Calculated properties

According to LAK on r2SCAN geometries, an In atom (bonded to 5 O; 2.95 Å from the defect) at interstitial H (charge +1; as a hydroxyl; nearest metals Ga at 2.4 Å, In at 2.7 Å, Zn at 2.9 Å, In at 2.9 Å and Zn at 3.2 Å) in underdense amorphous InGaZnO₄ of density 4.75 g/cm³ (remark: such values missed their lab check, which had only other elements; a learned potential made the glass) has a nuclear quadrupole interaction constant C_Q(¹¹⁵In) of 188 MHz.

According to r²SCAN, an In atom (bonded to 5 O at 2.08 to 2.24 Å) in amorphous phase of In-Ga-Zn-O with 2:1:1 cation stoichiometry (defect-free, melt-quenched sample 4) (remark: such values missed their lab check, which had only other elements; a learned potential made the glass) has a nuclear quadrupole interaction constant C_Q(¹¹⁵In) of 356 MHz and a η_Q of 0.68.

According to HSE06 on r2SCAN geometries, an In atom (bonded to 6 O; 2.62 Å from the defect) at interstitial H (charge -1; as a hydroxyl; nearest metals In at 2.6 Å, Ga at 2.6 Å, In at 2.6 Å, Ga at 2.9 Å and Ga at 3.3 Å) in amorphous phase of In-Ga-Zn-O with 1:2:1 cation stoichiometry (remark: such values missed their lab check, which had only other elements; a learned potential made the glass; metals trap two of the electrons, and in HSE06 such forms are almost never as stable as charge +1; includes a lasting rearrangement of the glass; the sign means little, as η is near 1) has a nuclear quadrupole interaction constant C_Q(¹¹⁵In) of -65 MHz.

At the r²SCAN level, an In atom (bonded to 5 O; to 6 O without the defect; 3.77 Å from the defect) at an O vacancy holding one H (charge -1; as H on metal; the missing O was bonded to 1 In and 2 Zn; nearest metals Zn at 1.9 Å, Zn at 2.2 Å, In at 2.4 Å, In at 2.8 Å and Zn at 3.1 Å) in amorphous phase of In-Ga-Zn-O with 2:1:3 cation stoichiometry (remark: such values missed their lab check, which had only other elements; a learned potential made the glass; it may ionize in a larger cell; metals trap two of the electrons, and in HSE06 such forms are almost never as stable as charge +1) shows a nuclear quadrupole interaction constant C_Q(¹¹⁵In) of -212 MHz and a η_Q of 0.81.

According to HSE06 on r2SCAN geometries, an In atom (bonded to 5 O at 2.02 to 2.26 Å) in amorphous phase of In-Ga-Zn-O with 1:1:2 cation stoichiometry (defect-free, melt-quenched sample 5) (remark: such values missed their lab check, which had only other elements; a learned potential made the glass) has a nuclear quadrupole interaction constant C_Q(¹¹⁵In) of -391 MHz.

At the r²SCAN level, an In atom (bonded to 6 O at 2.10 to 2.27 Å) in amorphous In-Ga-Zn oxide (In:Ga:Zn = 10:1:1) (defect-free, quenched sample 4) (remark: such values missed their lab check, which had only other elements; a learned potential made the glass) shows a nuclear quadrupole interaction constant C_Q(¹¹⁵In) of 140 MHz and a η_Q of 0.68.

At the r²SCAN level, an In atom (bonded to 6 O; 3.54 Å from the defect) at interstitial H (charge -1; as H on metal; nearest metals Ga at 1.6 Å, Ga at 2.0 Å, Ga at 2.8 Å, In at 3.2 Å and In at 3.2 Å) in indium gallium oxide (amorphous, 1 In per 1 Ga) (remark: such values missed their lab check, which had only other elements; a learned potential made the glass; usually not the lowest form at this charge) shows a nuclear quadrupole interaction constant C_Q(¹¹⁵In) of -155 MHz and a η_Q of 0.74.

According to LAK on r2SCAN geometries, an In atom (bonded to 5 O at 2.08 to 2.22 Å) in amorphous In2O3 (defect-free, quenched sample 4) (remark: such values missed their lab check, which had only other elements; a learned potential made the glass) has a nuclear quadrupole interaction constant C_Q(¹¹⁵In) of 184 MHz.

According to HSE06 on r2SCAN geometries, an In atom (bonded to 5 O; to 6 O without the defect; 3.95 Å from the defect) at interstitial H (charge -1; as H on metal; nearest metals Zn at 1.6 Å, Zn at 2.0 Å, Ga at 2.5 Å, In at 3.2 Å and In at 3.2 Å) in amorphous In-Ga-Zn oxide (In:Ga:Zn = 4:2:3) (remark: such values missed their lab check, which had only other elements; a learned potential made the glass; usually not the lowest form at this charge) has a nuclear quadrupole interaction constant C_Q(¹¹⁵In) of -225 MHz.

At the HSE06 on r2SCAN geometries level, an In atom (bonded to 5 O; 2.52 Å from the defect) at interstitial H (charge -1; as a hydroxyl; nearest metals Zn at 2.3 Å, Ga at 2.5 Å, In at 2.5 Å, Zn at 2.7 Å and Ga at 2.8 Å) in amorphous phase of In-Ga-Zn-O with 4:1:1 cation stoichiometry (remark: such values missed their lab check, which had only other elements; a learned potential made the glass; it may ionize in a larger cell; metals trap two of the electrons, and in HSE06 such forms are almost never as stable as charge +1) shows a nuclear quadrupole interaction constant C_Q(¹¹⁵In) of -199 MHz.

According to r2SCAN with semicore states, an In atom (bonded to 5 O at 2.08 to 2.25 Å) in amorphous phase of In-Ga-Zn-O with 3:1:2 cation stoichiometry (defect-free, melt-quenched sample 1) (remark: such values missed their lab check, which had only other elements; a learned potential made the glass) has a nuclear quadrupole interaction constant C_Q(¹¹⁵In) of -146 MHz.